{"formula": "bare, unpassivated (-111) surface of the monoclinic polymorph of HfO2", "case": "O atom (bonded to C and Al, and to Hf of the surface) of intact adsorbed AlMe2(OiPr), surface concentration Γ = 0.76 nm⁻²", "xc": "HSE06 ΔSCF on r2SCAN+rVV10 geometries", "remark": "its lab check passed, but had no case like this", "O 1s core-level binding energy (CLBE, from the surface's pre-adsorption vacuum level, aligned to one measured peak) [eV]": 536.92, "XPS chemical shift of O 1s from the substrate component [eV]": 1.44}